Simulation summary

According to r2SCAN, Li2MgNb4O8 [P2/m] has a ΔH_f of -2.65 eV/atom.
According to r2SCAN, Ti2Cu2B3 [Cmcm] has a ΔH_f of -0.72 eV/atom.
According to r2SCAN+rVV10, Ba10O9 [P4/mmm] has a ΔH_f of -2.65 eV/atom.
At the r2SCAN level, AlTi7N8 [P4/mmm] shows a ΔH_f of -1.85 eV/atom.